Crystal  Space group  System  Functional  Adsorption energy of intact H$_2$ (r²SCAN) [eV]
Cu$_3$Zr$_3$O  Fd$\bar{3}$m  (1 1 1) surface plane  r2SCAN  -0.49
HfGa8C7  R-3m  (10-14) surface  r2SCAN  -0.10
CuCo2S4  Fd-3m  (100) surface  r2SCAN  -0.22
BiY$_2$O$_2$  I4/mmm  (1 0 3) surface plane  r2SCAN  -0.11
Zn$_2$MgTe$_3$  Cc  (0 1 0) surface plane  r2SCAN  -0.10
InTi$_3$C$_2$ MAX phase  -  (10$\bar{1}$0) surface plane  r2SCAN  -0.30
Zr$_4$BN$_3$  Cmmm  (2 0 1) surface plane  r2SCAN  -0.19
BaNb2O6  Pbam  (120) surface  r2SCAN  -0.11
Y$_2$Ge$_5$  Pmmn  (0 0 1) surface plane  r2SCAN  -0.13
ordered Hg$_{0.5}$Cd$_{0.5}$Se$_{0.5}$S$_{0.5}$  R3m  (11$\bar{2}$0) surface plane  r2SCAN  -0.06
ordered MgSe$_{0.5}$S$_{0.5}$  P$\bar{4}$m2  (1 1 2) surface plane  r2SCAN  -0.14
GaFe$_3$Si$_2$  P6/mmm  (10$\bar{1}$0) surface plane  r2SCAN  -0.54
Nd3Se4  I-43d  (211) surface  r2SCAN  -0.16
SnIn$_{15}$O$_{24}$  R$\bar{3}$  (0001) surface plane  r2SCAN  -0.06
Er$_2$CO  C2/c  (2 4 $\bar{1}$) surface plane  r2SCAN  -0.17
Ti$_5$CN$_4$  R$\bar{3}$m  (10$\bar{1}$10) surface plane  r2SCAN  -0.09